DFT results

the gas-phase dissociative ionization e⁻ + Si(O)H(OH) → SiO(OH) + H⁺ + 2 e⁻
functional: B2GP-PLYP-D3(BJ)//ωB97X-D3(BJ)
remark: not checked against measurements
thermochemical threshold E_th(0 K): 17.25 eV

gas-phase dissociative electron attachment e⁻ + Ga(O)Me → GaO + CH3⁻
functional: ωB97M-V//ωB97X-D3(BJ)
remark: not checked against measurements
thermochemical threshold E_th(0 K): 2.82 eV

reaction GeHF₂(g) + e⁻ → GeHF(g) + F⁻(g)
functional: ωB97M-V//ωB97X-D3(BJ)
remark: not checked against measurements
thermochemical threshold E_th(0 K): 0.43 eV

gas-phase dissociative electron attachment e⁻ + Ti(OMe)3(SMe) → Ti(OMe)2(SMe)⁻ + OCH3
functional: r2SCAN-D4//ωB97X-D3(BJ)
remark: not checked against measurements
thermochemical threshold E_th(0 K): 3.73 eV

gas-phase ion-pair formation e⁻ + SeCl(OEt) → SeCl⁻ + OEt⁺ (rearranged) + e⁻
functional: r2SCAN-D4//ωB97X-D3(BJ)
remark: not checked against measurements
thermochemical threshold E_th(0 K): 6.28 eV

the gas-phase ion-pair formation e⁻ + Ru(PF3)3 → Ru(PF3)2⁺ + PF3⁻ + e⁻
functional: r2SCAN-D4//ωB97X-D3(BJ)
remark: not checked against measurements; a ground state's spin is unsure
thermochemical threshold E_th(0 K): 9.15 eV

gas-phase dissociative attachment (e + GaH₃(OH₂) → H₂O + GaH₃⁻)
functional: PBE0-D3(BJ)//ωB97X-D3(BJ)
remark: not checked against measurements
thermochemical threshold E_th(0 K): 0.10 eV

the gas-phase dissociative ionization e⁻ + SnH3(OSiMe3) → SnH3 + OSiMe3⁺ (rearranged) + 2 e⁻
functional: PBE0-D3(BJ)//ωB97X-D3(BJ)
remark: not checked against measurements
thermochemical threshold E_th(0 K): 9.91 eV

the gas-phase dissociative electron attachment e⁻ + TiF4(OMe2) → TiF4⁻ + Me2O
functional: PBE0-D3(BJ)//ωB97X-D3(BJ)
remark: not checked against measurements
thermochemical threshold E_th(0 K): -1.00 eV

the gas-phase ion-pair formation e⁻ + TaCl5(PMe3) → TaCl4(PMe3)⁺ + Cl⁻ + e⁻
functional: PBE0-D3(BJ)//ωB97X-D3(BJ)
remark: not checked against measurements
thermochemical threshold E_th(0 K): 6.57 eV

gas-phase dissociative ionization e⁻ + SeMe(iPr) → Se(iPr) + CH3⁺ + 2 e⁻
functional: PBE0-D3(BJ)//ωB97X-D3(BJ)
remark: not checked against measurements
thermochemical threshold E_th(0 K): 12.62 eV

gas-phase dissociative electron attachment e⁻ + Ru(CO)3(NCMe) → Ru(CO)2(NCMe)⁻ + CO, NCMe: acetonitrile
functional: ωB97M-V//ωB97X-D3(BJ)
remark: not checked against measurements
thermochemical threshold E_th(0 K): 0.83 eV